- hexagonal NbSi2 (niobium silicide) in P6222, unsupported nanowire of diameter 1.18 nm with its axis along [2-1-10], made, 36 atoms per repeat, as Nb12Si24: r²SCAN (remark: not checked against measurements; partly reconstructed from the ideal cut; magnetic here, unlike the bulk, perhaps spuriously) excess energy over the bulk crystal (0 K) 0.714 eV/atom, excess energy per nominal surface area (0 K) 2.31 J/m²